Calculated properties

PdAuGa2 (P4/mmm) was studied in HSE03 (remark: doubtful), where its Fermi-surface average of vF equals 11.03 10⁵ m/s.